Calculated properties

HISS predicts that interstitial H near the interface of SiO2 on Si0.5Ge0.5(001) strained to Si (1.1 Å into the amorphous SiO2 from interface 2, bonded to 1 O at charge +1, bonded to 1 Si at charge -1) (remark: one site in one model; shallow levels aren't counted; its rebonding leaves an atom further out short of a bond) has a stable charge with the Fermi level at the VBM of Si0.5Ge0.5 of 1 e and a stable charge with the Fermi level at the CBM of Si0.5Ge0.5 of -1 e.